Calculated properties

formula; space group; case; method; remark; density of states within about 0.2 eV of the Fermi level [states/eV per atom]
TaNi2Si3; P-4m2, no. 115; -; vdW-DF3-opt2; -; 0.489
Ti3S2Te4; P3m1; at 4 GPa; r2SCAN+rVV10; doubtful: the average over energy may be far from the value at the Fermi level itself, and can even change the other way; 0.393
Zr2RhNiCu2Al2; P-4m2, no. 115; -; DFT-PBEsol; -; 0.622
Zr4AlC2As; P-6m2, no. 187; on the lattice of Zr4SnC2As; DFT-r2SCAN; -; 0.436